DFT results

crystal  space group  method  enthalpy of formation [eV/atom]  experiment
Bi2Se2Te  Immm  r2SCAN+rVV10  -0.28  Bi2Se2Te (R-3m): formation enthalpy = -128 kJ/mol, or -0.265 eV/atom